Crystal; Case; Functional; Remark; Activation energy (E_a) relative to the adsorbed reactant state [eV]
the reaction SiH2I2* → SiHI2* + H* on Si-terminated NiSi2(111) precovered with 8.7 Cl per nm²; 1.15 nm² cell; RPBE//rev-vdW-DF2; "the surface itself rearranges; the layer rearranges into a higher form than its reference, and a lower one may exist; the reactant is unbound in this method, so this means little"; 3.28
SiH2I2* → SiH2I* + I* reaction on dmap-precovered (1.9 dmap/nm²) NiSi(111) with Ni/Si termination; 1.54 nm² cell, dmap: 1-dimethylamino-2-propoxide; RPBE//rev-vdW-DF2; "the layer has a lower arrangement that the search missed; the reactant is unbound in this method, so this means little"; 0.29